| Crystal | Space group | Case | Method | Remark | Principal component of A(¹⁷O) with the smallest absolute value [MHz] | ¹⁷O principal hyperfine coupling constant (middle by magnitude) [MHz] | Oxygen-17 hyperfine interaction tensor eigenvalue farthest from zero [MHz] | Core spin-polarisation contribution to A_iso(¹⁷O) [MHz] |
|---|---|---|---|---|---|---|---|---|
| zircon-type HfO4Si | - | B at the Si position next to N at the O position, charge -1, spin 1/2, about Cs symmetry, nucleus: O with 1 Si at 1.62 Å and 2 Hf at 2.11 to 2.25 Å, 2.86 Å from the atom with the most spin, mean of 2 alike | HSE | - | -0.70 | -0.82 | -5.08 | 0.90 |
| sapphire (Al2O3) | - | Pt at the Al position, charge -2, spin 1/2, about C1 symmetry, nucleus: O with 3 Al at 1.76 to 1.89 Å and 1 Pt at 2.02 Å, 2.02 Å from the atom with the most spin | HSE | this charge is never the stable one | -0.07 | -0.91 | -19.0 | 3.81 |
| A-type La2O3 | - | Ni at the La position, charge -2, spin 1/2, about C1 symmetry, nucleus: O with 1 Ni at 1.94 Å and 3 La at 2.37 to 2.43 Å, 1.94 Å from the atom with the most spin, mean of 2 alike | HSE | - | -0.28 | -2.14 | -9.13 | 0.10 |
| cubic Y2O3 | Ia-3 | Ca on Y's site next to Ca on Y's site, charge -1, spin 1/2, on the Y site with 6 O at a mean 2.28 Å and the Y site with 6 O at a mean 2.28 Å, about C1 symmetry, nucleus: O with 2 Y at 2.29 to 2.32 Å and 2 Ca at 2.49 to 2.63 Å, with the most spin | HSE | this charge is never the stable one | 83.2 | 84.6 | -281 | 104 |
| m-HfO2 | - | Sn at the Hf position next to Sr at the Hf position, charge -1, spin 1/2, about C1 symmetry, nucleus: O with 1 O at 2.12 Å and 3 Hf at 2.14 to 2.19 Å, with the most spin | HSE | this charge is never the stable one | 12.9 | 13.7 | -245 | 73.7 |
| MgO | Fm-3m | Mn on Mg's site, charge +1, spin 2, about D4h symmetry, nucleus: O with 1 Mn at 1.98 Å and 5 Mg at 2.12 to 2.26 Å, 1.98 Å from the atom with the most spin, mean of 4 alike | HSE | - | 1.47 | -2.81 | -3.37 | 0.03 |
| tetragonal SrTiO3 | I4/mcm | Ni on Ti's site, charge -1, spin 1/2, about C1 symmetry, nucleus: O with 1 Ni at 1.90 Å, 1 Ti at 1.99 Å and 4 Sr at 2.65 to 2.77 Å, 1.9 Å from the atom with the most spin | HSE | some of the distortion may be the host's own | -1.09 | -12.8 | -13.1 | -4.72 |
| argutite (GeO2) | - | Hg at the Ge position, charge +1, spin 1/2, about D2h symmetry, nucleus: O with 2 Ge at 1.83 Å and 1 Hg at 2.08 Å, 2.08 Å from the atom with the most spin, mean of 2 alike | HSE | - | -48.7 | -49.8 | -169 | 32.9 |
| AlN | - | O at the N position next to Zr at the Al position, charge +1, spin 1/2, about Cs symmetry, nucleus: O with 3 Al at 1.88 to 1.92 Å and 1 Zr at 2.20 Å, part of the defect, 2.2 Å from the atom with the most spin | HSE | - | 0.62 | -0.94 | -18.0 | 3.08 |
| HfO4Zr | Pc, No. 7 | La at the Hf position next to Sc at the Hf position, polar orthorhombic phase, Hf and Zr in alternate (001) planes, charge -1, spin 1/2, about C1 symmetry, nucleus: O with 1 O at 2.08 Å, 2 Zr at 2.17 to 2.29 Å, 1 Hf at 2.20 Å and 1 Sc at 2.31 Å, 2.08 Å from the atom with the most spin | HSE | this charge is never the stable one | -16.5 | -17.0 | -213 | 55.9 |
| rutile SnO2 | P42/mnm | Cd on Sn's site, charge -1, spin 1/2, about C2h symmetry, nucleus: O with 2 Sn at 2.04 Å and 1 Cd at 2.15 Å, with the most spin, mean of 2 alike | HSE | - | -2.33 | -3.53 | -131 | 36.4 |
| sinoite (N2OSi2) | - | Al at the Si position next to B at the Si position, charge 0, spin 1, about C1 symmetry, nucleus: O with 1 B at 1.44 Å and 1 Si at 1.63 Å, 2.42 Å from the atom with the most spin | HSE | - | -9.73 | -17.9 | -21.0 | 5.00 |
| rutile O2Ti | - | Mo at the Ti position, charge 0, spin 1, about C2h symmetry, nucleus: O with 3 Ti at 1.94 to 1.97 Å, 5.44 Å from the atom with the most spin, mean of 2 alike | HSE | - | -0.92 | -1.01 | -1.04 | -0.10 |
| monoclinic O2Zr | P2_1/c, No. 14 | S at the O position, charge +1, spin 1/2, on the O site with 3 Zr at a mean 2.09 Å, about C1 symmetry, nucleus: O with 4 Zr at 2.14 to 2.33 Å, 2.95 Å from the atom with the most spin | HSE | this charge is never the stable one | -3.83 | -3.98 | -10.5 | 1.61 |
| β-Ga2O3 | C2/m, No. 12 | Pd at the Ga position, charge -1, spin 1, on the Ga site with 6 O at a mean 2.00 Å, about Cs symmetry, nucleus: O with 2 Ga at 1.79 Å and 1 Pd at 2.12 Å, 2.12 Å from the atom with the most spin | HSE | - | -41.5 | -41.6 | -59.4 | 3.74 |
| GaInO4Zn | P2/m, No. 10 | Au at the Ga position, Ga and Zn ordered in rows, charge -1, spin 1/2, about Cs symmetry, nucleus: O with 2 Zn at 1.90 Å, 1 Ga at 1.94 Å and 1 Au at 2.35 Å, 2.35 Å from the atom with the most spin | HSE | - | -18.5 | -18.8 | -49.5 | 8.18 |